Computed values

monoclinic Mn5SnO8 [C2] | r2SCAN+U shifted to the HSE06 gap | calculated absorption onset relative to the band gap 0.27 eV | threshold energy for direct absorption of 10 per micrometer 1.92 eV | direct-transition absorption coefficient α(589 nm) 16 per μm | ideal solar cell efficiency for a 0.5 μm thick absorber with direct absorption only 24.9 %
orthorhombic BaSnS3 [Pnma] | r2SCAN+rVV10 shifted to the HSE06 gap | long-wavelength refractive index 2.59 | high-frequency dielectric constant 6.69 | index of refraction at 589 nm 2.89 | static electronic birefringence 0.095 | birefringence value (Δn) at λ = 589 nm 0.295 | threshold energy for direct absorption of 1 per micrometer 2.08 eV
Ba4CeV3O12 [Im-3m] | r2SCAN+U | cell volume per atom 13.5 A^3/atom
SrCuInP2 [C2/m] | r2SCAN | C44 7.5 GPa | C55 13.8 GPa | C66 22.8 GPa | C15 10.6 GPa | C25 4.9 GPa | C35 8.1 GPa
monoclinic sodium beryllate (Na2BeO2) [P21/c] | r2SCAN | energy above the convex hull 0.0 meV/atom | atomisation energy per atom 4.40 eV atom⁻¹ | crystallographic density Dx 2.48 g cm⁻³
ScSnTe [P4/nmm] | HSE06 | calculated bandgap energy 0.00 eV
Pr2MoTe4O14 [P-1] | r2SCAN | minimum Mo–O interatomic distance 1.74 angstrom | minimum Te–O interatomic distance 1.83 angstrom | minimum Pr–O interatomic distance 2.31 angstrom
Sr3CaF8 [I4/mmm] | r2SCAN | B/G 2.11 | speed of longitudinal sound waves 5.58 km/s | S-wave velocity VS 3.01 km/s | mean acoustic wave velocity 3.35 km/s | characteristic Debye temperature Θ 401 K | minimal lattice thermal conductivity (k_min) 1.0 W/(m K)